Simulation summary

LDA predicts that MoO3 (Cmcm, No. 63) ((100)-plane biaxial strain: +1.6%) has a strain energy Es of 3.970 meV/atom and an average in-plane stress (tensile positive) of 3.322 GPa.
SevenNet-l3i5 (machine-learned potential) gives Sc2Na2As2O (I4/mmm, No. 139) (uniaxial strain ∥ [001]: +1.2%) a strain energy Es of 0.634 meV/atom and an axial stress under uniaxial loading (tensile positive) of 0.821 GPa.
vdW-DF3-opt1 gives tetragonal WO3 (P4/ncc, No. 130) (uniaxial strain ∥ [001]: +1.5%) a strain energy Es of 1.359 meV/atom and an axial stress under uniaxial loading (tensile positive) of 2.528 GPa.
LDA predicts that Cr3Ge (Fm-3m, No. 225) ((111)-plane biaxial strain: +0.5%) (remark: doubtful) has a strain energy Es of 0.797 meV/atom and an average in-plane stress (tensile positive) of 2.174 GPa.
SevenNet-l3i5 (machine-learned potential) predicts that ZnCu6O8 (Fm-3m, No. 225) (uniaxially strained by -1.5% along [111], zero transverse strain) has a strain energy Es of 1.590 meV/atom and an axial stress under uniaxial loading (tensile positive) of -2.725 GPa.
PBEsol gives SrRhNiBiSb (P4/nmm) (+4.5% shear strain between [100] and [001]) (remark: doubtful) a strain energy Es of 4.035 meV/atom.
CHGNet 0.3.0 (machine-learned potential) predicts that SnCuU (P63/mmc, No. 194) (+3% biaxial (0001) strain at constant perpendicular cell length) has a strain energy Es of 25.66 meV/atom and an average in-plane stress (tensile positive) of 5.961 GPa.
SevenNet-0 (machine-learned potential) gives Al2B6N5P3 (P3m1) (+2% uniaxial strain along [1-100], other dimensions held) a strain energy Es of -2.853 meV/atom and an axial stress under uniaxial loading (tensile positive) of -5.034 GPa.
PET-OMat-S (machine-learned potential) gives Pb7SSe5Te (R3m, No. 160) (uniaxial strain ∥ [0001]: +3%) a strain energy Es of 3.199 meV/atom and an axial stress under uniaxial loading (tensile positive) of 1.172 GPa.
PBEsol gives InCuSi2O6 (R3, No. 146) ((0001)-plane biaxial strain: +1%) a strain energy Es of 2.525 meV/atom and an average in-plane stress (tensile positive) of 4.405 GPa.
r²SCAN+rVV10 predicts that Pd2HfSe6 (C2/m, No. 12) ((010)-plane biaxial strain: +2%) has a strain energy Es of 3.881 meV/atom and an average in-plane stress (tensile positive) of 1.298 GPa.
TPSS gives hcp Mg ((0001)-plane biaxial strain: +1%) (remark: doubtful: the k-mesh, or the interpolation on it, may be too coarse) a strain energy Es of 0.816 meV/atom and an average in-plane stress (tensile positive) of 0.687 GPa.